{"formula": "In-Ga-Zn oxide (amorphous, 1:3:6 metal atomic ratio)", "case": "Zn atom (neighbours O at 1.95, 2.02, 2.13 and 2.32 Å; H at 1.62 Å; nearest metal Ga at 2.76 Å; 1.62 Å from the defect) at an O vacancy holding one H (charge -1; as H on metal; the missing O was bonded to 2 Ga and 1 Zn; nearest metals Ga at 1.8 Å, Zn at 2.0 Å, Ga at 2.4 Å, Zn at 2.5 Å and Zn at 3.1 Å)", "xc": "HSE06 ΔSCF on r²SCAN geometries", "remark": "not checked against measurements; a learned potential made the glass; it may ionize in a larger cell; metals trap two of the electrons, and in HSE06 such forms are almost never as stable as charge +1; without the cell's charged background, about 0.2 eV higher per unit of positive charge", "core-electron binding energy shift ΔCEBE of Zn 2p from the Zn mean in the defect-free film [eV]": -0.06}
{"formula": "amorphous In2O3", "case": "reaction In-O + H2O → In-OH + H-O of one molecule with one In-O bond, at one 2.07 Å bond picked for a low transition state and for a low product, with the attacked In bonded to 5 O, and the leaving O to 3 In at angles of 90° and 143° to the bond", "xc": "r²SCAN+rVV10", "remark": "this method missed its lab check on reaction energies; a learned potential made the glass; other bonds change too; the search is unsure in glasses with a metal; the attacked bond doesn't fully break", "ΔrG at 25 °C and gas partial pressures of 1 bar each [eV]": -0.05, "ΔrG at 400 °C and gas partial pressures of 1 bar each [eV]": 0.62, "ΔrG at 900 °C and gas partial pressures of 1 bar each [eV]": 1.49}
{"formula": "a-InGaZnO4 (low density, 5.53 g/cc)", "case": "O atom (neighbours Ga at 1.93 Å (which has 4 O), Ga at 1.96 Å (4 O), Ga at 1.97 Å (4 O), Ga at 2.13 Å (5 O); 2.21 Å from the defect) at an O vacancy (charge +2; the missing O was bonded to 2 Ga and 1 Zn; nearest metals Ga at 1.8 Å, Zn at 2.0 Å, Ga at 2.1 Å, Ga at 3.3 Å and Ga at 3.7 Å)", "xc": "r2SCAN meta-GGA", "remark": "such values missed their lab check; a learned potential made the glass", "¹⁷O quadrupole coupling C_Q (eQV_zz/h) [MHz]": -1.77, "EFG asymmetry parameter η": 0.80}
{"formula": "clean Ru(0001) surface", "case": "C atom (in C8H10ORu; bonded to 2 H, C and Ru) of reacted RuCpEt(CO)2 (split into C8H10ORu (on Ru) and CO (on Ru)), 0.99 nm⁻² coverage", "xc": "PBEsol ΔSCF on r²SCAN+rVV10 geometries", "remark": "its lab check passed, but had no case like this; other products may be lower", "C 1s core-level binding energy (CLBE, Fermi-level reference, aligned to one measured peak) [eV]": 283.46}
{"formula": "Ti in place of one Mo atom 2.3 Å below the stepped Mo(321) surface", "xc": "r²SCAN+rVV10 on rescaled rev-vdW-DF2 geometries", "remark": "the same calculation in rev-vdW-DF2 missed its lab check on pure metals", "substitution energy of Ti for Mo relative to bulk Ti and bulk Mo [eV]": -0.96, "energy of segregation from the corresponding site 4.0 Å deep to this site (negative if favorable) [eV]": -0.10}
{"formula": "BPSG with an atomic ratio B:P:Si = 3:2:14 (modeled as Si28B6P4O75)", "case": "reaction B-O + HCl → B-Cl + H-O of one molecule with one B-O bond, one scissile bond (1.37 Å, chosen for a low TS), attacked B center bound to 3 O, leaving-group O to 1 B and 1 Si at 118° to the scissile bond", "xc": "PBE0-D3(BJ) on r²SCAN+rVV10 geometries", "remark": "not checked against measurements; the glass is a bond-switching model", "reactant complex energy with respect to the isolated molecule and the empty glass [eV]": -0.55}
{"formula": "surface step Al(C2H5)3* + ScBr3* → Al(C2H5)3Br* + ScBr2* on the Al/Sc-terminated (111) face of Al3Sc", "xc": "rev-vdW-DF2", "remark": "this method missed its lab check; the saddle is only one stage's, and another may be higher; DFT didn't follow the whole path", "activation energy relative to the separately adsorbed reactants [eV]": 1.49}
{"formula": "an isolated pair of neutral Tc and Sn atoms", "case": "lowest electronic state found, relative to the separate atoms", "xc": "scalar-relativistic Hartree-Fock", "remark": "not checked against measurements", "energy relative to the separated atoms at R = 2.4 Å [eV]": -0.293}
{"formula": "(110) surface of silicon with every outermost atom terminated by a single fluorine atom", "case": "etch step (*Si)(*SiF)SiF2 + H(g) → (*Si)SiHF2 + *SiF• (H• breaking the Si-Si chain bond; once the site has reacted with 1 F2), cell area 1.25 nm²", "xc": "r²SCAN+rVV10", "remark": "this method missed its lab check on barriers; no saddle was found; semilocal DFT tends to lower or remove radicals' barriers", "kinetic barrier from the starting point of the reaction pathway [eV]": 0.00}
{"formula": "cubic C", "sg": "#227", "case": "H-H pair (H_i–H_i), defect charge 0, point group C3v", "xc": "r2SCAN meta-GGA", "defect bond length d_H-C (2nd shortest) [Å]": 1.020, "minimum H-C bond distance at the defect site [Å]": 1.012, "total spin moment m_spin [Bohr magnetons]": 0}
{"formula": "amorphous HfO2 between TiN(001) electrodes with 5.2 more O per nm²", "case": "Mg on Hf's site (3.1 Å into the amorphous HfO2 from the electrode's outer plane; nearest its centre are Mg at 0.0 Å, O at 1.9 Å and O at 2.0 Å) in a stack", "xc": "PBEsol on r²SCAN geometries", "remark": "atoms' shifts narrowly missed their lab check; one small model of the interface; the stack has a lower, rebuilt form", "initial-state Hf 4f BE shift due to the defect for the atom with the lower of 2 distinct values 3.2 Å from its center [eV]": -0.19, "defect-induced chemical shift of the hafnium 4f binding energy (initial state, one atom, higher-valued of 2 environments at 3.2 Å from the defect centre) [eV]": -0.11, "defect-induced initial-state Hf 4f CLS of a single atom at 3.3 Å from the centre of the defect [eV]": -0.10, "initial-state O 1s BE shift due to the defect for the atom with the lower of 2 distinct values 3.3 Å from its center [eV]": -0.29, "defect-induced chemical shift of the oxygen 1s binding energy (initial state, one atom, higher-valued of 2 environments at 3.3 Å from the defect centre) [eV]": -0.14, "defect-induced initial-state Ti 2p CLS of a single atom at 3.3 Å from the centre of the defect [eV]": -0.03}
{"formula": "clean (001) surface of C54-TiSi2", "case": "inhibitor layer of trimethoxy(propyl)silane (bound by Si(nPr)(OMe)3 → SiC5H13O2* + CH3O*), 0.6 molecules per nm² in a 1.57 nm² surface cell", "xc": "r²SCAN+rVV10", "remark": "sensitive to the site; the slab has a lower form", "work function [eV]": 2.89}
{"formula": "YCuPb", "sg": "P63mc", "case": "r2SCAN structure", "xc": "r²SCAN + Boltzmann transport with a constant mean free path", "remark": "this method missed its lab check; the mean Hall coefficient's sign depends on the scattering that is assumed; so anisotropic that a polycrystal's value can lie far from the mean", "normal Hall coefficient at 295 K (low field along a, negative for n-type conduction) [×10⁻¹⁰ m³/C]": -32.8, "ordinary weak-field Hall coefficient at 295 K with the field along the c axis (negative for electron-like carriers) [×10⁻¹⁰ m³/C]": 6.60, "ordinary ⟨RH⟩ (295 K, B → 0, orientation average) [×10⁻¹⁰ m³/C]": -19.6}
{"formula": "orthorhombic ScNiB4", "sg": "#55", "case": "r2SCAN-relaxed structure, c < a < b", "xc": "LAK + Boltzmann transport with a constant relaxation time", "remark": "the same calculation in r2SCAN missed its lab check on Hall coefficients for a constant mean free path; the mean Hall coefficient's sign depends on the scattering that is assumed; so anisotropic that a polycrystal's value can lie far from the mean", "normal Hall coefficient at 295 K (low field along a, negative for n-type conduction) [×10⁻¹⁰ m³/C]": 0.290, "295 K ordinary Hall coeff. (low field, B along b, − for electrons, + for holes) [×10⁻¹⁰ m³/C]": -0.335, "ordinary weak-field Hall coefficient at 295 K with the field along the c axis (negative for electron-like carriers) [×10⁻¹⁰ m³/C]": 5.54, "ordinary ⟨RH⟩ (295 K, B → 0, orientation average) [×10⁻¹⁰ m³/C]": 1.83}
{"formula": "clean silicon (001) 2×1 surface under an equibiaxial in-plane strain of −1.5%", "case": "reaction Pb (adatom) + Si (top layer) → Pb (top layer) + Si (adatom) (an adatom's exchange into the top layer), 2.29 nm² supercell", "xc": "rev-vdW-DF2//r²SCAN+rVV10", "remark": "not checked against measurements; a higher saddle may lie on the way; a structure isn't fully relaxed", "reaction barrier [eV]": 1.32, "reverse barrier height Eb,rev [eV]": 0.94}
{"formula": "reaction ReBr3(g) + e⁻ → ReBr2⁻(g) + Br(g)", "xc": "CCSD(T)//ωB97X-D3(BJ)", "remark": "not checked against measurements", "thermochemical threshold at 0 K [eV]": 0.28}